- Ta₅Ti (P6̄m2): DFT (PBEsol) calculated band gap 0.00 eV
- Au4CuGa (Cmmm), (010) surface, 5.4 Å film: vdW-DF3-opt2 calculated band gap 0.00 eV
- V₅Mo₂ (C2/m), (100) slab, slab thickness = 4.5 Å: vdW-DF2 calculated band gap 0.00 eV
- ordered Sn₀.₅Ge₀.₂₅Si₀.₂₅ (P3̄m1): HSE12s calculated band gap 0.00 eV